hybrid DFT (HSE06) predicts that ZrV5Ga2N2 (space group Amm2, orthorhombic) has a theoretical band gap of 0.00 eV.